{"formula": "zeta-Nb2O5", "case": "sodium substituting for niobium", "xc": "DD-RSH-CAM", "(0/−1) acceptor level above the valence band [eV]": 2.12, "(0/−1) acceptor level below the conduction band [eV]": 2.70, "(−1/−4) transition level above the valence band [eV]": 2.47, "(−1/−4) transition level below the conduction band [eV]": 2.35}
{"formula": "alpha-Al2O3", "sg": "R-3c", "case": "complex of chlorine substituting for oxygen and silicon substituting for aluminum, minimum-energy configuration at every charge state", "xc": "r2SCAN", "remark": "not checked against measurements", "(0/−1) acceptor level above the valence band [eV]": 6.35, "∂(ε(0/-1) − E_VBM)/∂P [meV/GPa]": 22, "d(E_C − E_T)/dp, 0/-1 level [meV/GPa]": 27}
{"formula": "zincblende CdTe", "case": "rhenium substituting for cadmium", "xc": "r2SCAN+rVV10 with HSE06 band edges + a polaron self-interaction correction", "remark": "spin-orbit coupling matters here, and is left out; less sure for a partly filled d or f shell", "(+1/0) donor level above the valence band [eV]": 1.25, "(+1/0) donor level below the conduction band [eV]": 0.32}
{"formula": "m-HfO2", "case": "complex of lanthanum substituting for hafnium and sulfur substituting for oxygen, minimum-energy configuration at every charge state", "xc": "HSE06", "remark": "not checked against measurements", "(+1/−1) transition level above the valence band [eV]": 2.32, "∂(ε(+1/-1) − E_VBM)/∂P [meV/GPa]": -9, "d(E_C − E_T)/dp, +1/-1 level [meV/GPa]": 9}
{"formula": "4H-SiC", "sg": "P63mc", "case": "Al on Si's site next to interstitial C, in its lowest form at each charge", "xc": "DD-r2SCAN", "remark": "its two charges lie on unlike sites or axes; not checked against measurements", "(+1/0) donor level above the valence band [eV]": 1.58, "∂(ε(+1/0) − E_VBM)/∂P [meV/GPa]": 0, "d(E_C − E_T)/dp, +1/0 level [meV/GPa]": 3}
{"formula": "ordered GeSe0.75S0.25", "sg": "P-1", "case": "silicon substituting for selenium, ordered-alloy cell, site 2i, Ge coordination number 3, mean interatomic distance to these Ge atoms 2.57 Å", "xc": "r2SCAN+rVV10 with HSE06 band edges", "remark": "a charge may not be stable", "(+4/+2) transition level above the valence band [eV]": 0.05, "(+4/+2) transition level below the conduction band [eV]": 1.41, "(+2/0) transition level above the valence band [eV]": 0.22, "(+2/0) transition level below the conduction band [eV]": 1.24}
{"formula": "HfZrO4", "sg": "Cmmm", "case": "Li on Zr's site", "xc": "r2SCAN with HSE06 band edges + a polaron self-interaction correction", "remark": "the host's gap may be too narrow; the carriers probably lie mostly on the host's atoms", "(+1/−2) transition level above the valence band [eV]": 1.01, "(+1/−2) transition level below the conduction band [eV]": 4.29, "(−2/−3) triple acceptor level above the valence band [eV]": 1.20, "(−2/−3) triple acceptor level below the conduction band [eV]": 4.10}
{"formula": "diamond cubic Si", "sg": "Fd-3m", "case": "As on Si's site next to interstitial Si, net spin 1 μB at charge +2 and 0 μB at charge +1, in a metastable form at charge +1", "xc": "r2SCAN", "remark": "one charge is never the lowest (negative U); it has rearranged away from the named sites; the pair isn't bound at some charges; this method missed its lab check", "(+2/+1) double donor level above the valence band [eV]": 0.13, "(+2/+1) double donor level below the conduction band [eV]": 0.64}
{"formula": "zinc-blende BP", "sg": "F-43m", "case": "Gd on B's site", "xc": "G0W0 from r2SCAN + r2SCAN relaxation energies", "remark": "not converged with the cell's size; not checked against measurements; 4f levels left out", "(+1/0) donor level above the valence band [eV]": 0.48}
{"formula": "hexagonal La2O3", "sg": "P-3m1", "case": "vanadium (V, which isn't a vacancy) on La's site, net spin 1 μB at charge +1 and 2 μB at charge 0", "xc": "DD-r2SCAN", "(+1/0) donor level above the valence band [eV]": 3.27, "(+1/0) donor level below the conduction band [eV]": 2.76}
{"formula": "zincblende ZnSe", "sg": "F-43m", "case": "complex of indium substituting for zinc and a vacancy on the selenium sublattice, minimum-energy configuration at every charge state", "xc": "DD-r2SCAN", "remark": "not checked against measurements", "(+1/−1) transition level above the valence band [eV]": 2.21, "∂(ε(+1/-1) − E_VBM)/∂P [meV/GPa]": -66, "d(E_C − E_T)/dp, +1/-1 level [meV/GPa]": 136}